Calculated properties

Task: estimate the PET-MAD-S 1.6 (machine-learned potential) result for Al₅PAs₄ (space group Imm2).
Answer: bulk modulus B0 70 GPa

Task: estimate the GGA-PBEsol result for NiRu₃Si₈ (space group Pm3̄m).
Answer: bulk modulus B0 173 GPa

Q: What does GGA-PBE give for Li₂AlBS₄ (space group I4̄)?
A: The bulk modulus B0 is 57 GPa.

Task: estimate the SevenNet-0 (machine-learned potential) result for Cu2InAlO4 (space group R-3m).
Answer: bulk modulus B0 139 GPa

Q: What does GGA-PBEsol give for In₄GaAs₂Sb₃ (space group Cm)?
A: The bulk modulus B0 is 48 GPa.

Q: What does MACE-MPA-0 (machine-learned potential) give for ScVAl₂ (space group Pmmm)?
A: The bulk modulus B0 is 103 GPa.

Task: estimate the PET-OMat-S (machine-learned potential) result for Ta₂Ga₃ (space group P4/m).
Answer: bulk modulus B0 136 GPa

Q: What does GFN1-xTB (tight binding) give for GeSi₁₃ (space group R3m)?
A: The bulk modulus B0 is 83 GPa.

Q: What does PET-MAD-S 1.6 (machine-learned potential) give for Sc₂PCl₃ (space group P4/mmm)?
A: The bulk modulus B0 is 67 GPa.

Task: estimate the PET-OMat-S (machine-learned potential) result for Ru₂GaBi (space group P2₁).
Answer: bulk modulus B0 137 GPa

Task: estimate the MACE-MPA-0 (machine-learned potential) result for Ta3SeS3 (space group Cm).
Answer: bulk modulus B0 116 GPa

Task: estimate the SevenNet-0 (machine-learned potential) result for MgZnIn4S8 (space group F-43m).
Answer: bulk modulus B0 62 GPa

Task: estimate the GGA-PBE result for Zn₂SO (space group P4̄m2).
Answer: bulk modulus B0 92 GPa

Task: estimate the GGA-PBE result for In₄SbAs₃ (space group P4̄3m).
Answer: bulk modulus B0 45 GPa

Q: What does MACE-MPA-0 (machine-learned potential) give for KNa₂AuO (space group P4/mmm)?
A: The bulk modulus B0 is 32 GPa.

Task: estimate the GGA-PBE result for Li₂GaPTe (space group P4/mmm).
Answer: bulk modulus B0 40 GPa